Calculated properties

adsorbate-free Ir(111) surface, ordered monolayer of the alcohol C12H26O (R-OH → RO* + ½ H2, R = dodecyl) by r²SCAN+rVV10 on rev-vdW-DF2 geometries (remark: not checked against measurements; a thicker slab probably binds a little more strongly; a small difference, which magnifies errors) => reaction energy ΔEr per molecule inserted into the monolayer (from 3.93 to 4.49 molecules/nm², negative if downhill) -0.4 eV, reaction energy ΔEr per molecule inserted into the monolayer (from 4.49 to 5.24 molecules/nm², negative if downhill) -0.1 eV